According to one-shot HSE06 on r2SCAN+rVV10 orbitals and geometries, a free-standing (100) film of 6 cation layers cut from polar orthorhombic (Pca21) ZrO2 (polar axis c, with 2 H2O taken up on each face per 26 Å² cell) (remark: not checked against measurements; sensitive to the arrangement of H; the k-mesh can miss a band edge) has a χ (bulk CBM, two-surface average) of 1.43 eV.

At the transition-state theory on ωB97M-V//r2SCAN+rVV10 level, the reaction O-H* + HfCp2Me2 → O-Hf(C5H5)2Me* + CH4 (HfCp2Me2 = bis(cyclopentadienyl)dimethylhafnium) at a full inhibitor layer of trimethoxy(propyl)silane (bound by Si(nPr)(OMe)3 + H* → SiC5H13O2* + CH4O; 2.5 per nm²) on amorphous HfO$_{2}$ film surface with an areal OH density of 6.7/nm² (supercell area 1.19 nm², p$_{gas}$ = 10 Pa) (remark: not checked against measurements; from a constrained structure, not a true saddle; one patch of a glass that a learned potential made; with estimated vibrations) shows an Arrhenius activation energy of the surface reaction starting from the adsorbed state at 250 °C of 3.90 eV, a log10 of the forward rate constant from the adsorbed state (s⁻¹) at 250 °C of -26.3 and a log10 of the reaction probability per surface collision at 250 °C of -37.6.

At the G0W0@r2SCAN + r2SCAN relaxation energies level, As on Al's site in YAl3N4 [Cm] (an ordered alloy, on the 2a site with 4 N neighbours at a mean 1.96 Å) (remark: a charge may not be stable; the host's gap may be too narrow; not converged with the cell's size; not checked against measurements) shows a (2-/3-) triple acceptor level above the valence band of 3.69 eV.

At the optB88-vdW//r2SCAN+rVV10 level, bis(ethylcyclopentadienyl)ruthenium adsorbed on a full inhibitor layer of 3-hexyne (bound by hexyne → C6H9* + ½ H2; 3.4 per nm²) on bare tungsten(110) (lateral cell area: 1.48 nm²) (remark: not checked against measurements) shows an energy change on adsorption of the intact molecule (negative if bound) of -0.96 eV.

According to transition-state theory on r2SCAN+rVV10, the reaction [C5H7O2]* + Ru(EtCp)2 → EtCp* + [C5H7O2]Ru(EtCp)* (Ru(EtCp)2 = bis(ethylcyclopentadienyl)ruthenium) at a full inhibitor layer of acetylacetone (enol) (bound by Hacac + OH* → C5H7O2* + H2O; 3.6 per nm²) on amorphous Al$_{2}$O$_{3}$ film surface with an areal OH density of 7.2/nm² (supercell area 1.11 nm², p$_{gas}$ = 10 Pa) (remark: not checked against measurements; a surface atom is drawn up, over an unknown barrier; crowded by its periodic images; from a constrained structure, not a true saddle; one patch of a glass that a learned potential made; the slab has a lower form; with estimated vibrations) has an Arrhenius activation energy of the surface reaction starting from the adsorbed state at 250 °C of 4.29 eV, a lg(A/s⁻¹) for the forward reaction of the adsorbed reactant, T = 250 °C of 11.9 and a log10 of the forward rate constant from the adsorbed state (s⁻¹) at 250 °C of -29.5.

According to r2SCAN+rVV10//rev-vdW-DF2, CH$_{3}$NH(ads) → CH$_{2}$NH(ads) + H(ads) on Al-terminated Al$_{3}$Ti(110) (remark: the same calculation in rev-vdW-DF2 missed its lab check) has an energy barrier for the surface reaction from the adsorbed initial state of 1.55 eV.

At the DD-RSH-CAM level, a Co interstitial ($\mathrm{Co_{i}}$) in cubic aluminium phosphide (remark: a lower state may be missing; this method missed its lab check on levels) shows an E$_{ZPL}$ (electron capture, initial charge +2) of 1.56 eV, a structural relaxation energy after a defect of charge +2 captures an electron of 0.48 eV, an emission peak energy for radiative electron capture in charge state +2 of 1.07 eV and a PL FWHM (300 K, electron capture, initial charge +2) of 0.39 eV.

At the GGA-PBEsol level, perovskite CaTiO$_{3}$:Zr (5 Zr_Ti per 8 f.u.) (one quasirandom arrangement, vanishing stress tensor, sp. gr. P1) (remark: not checked against measurements) shows a lowest Γ-point optical phonon frequency (40-atom cell, no LO-TO splitting) of 73 cm^-1 and a frequency of the highest zone-center optical mode (40 atoms per cell, no LO/TO splitting) of 777 cm^-1.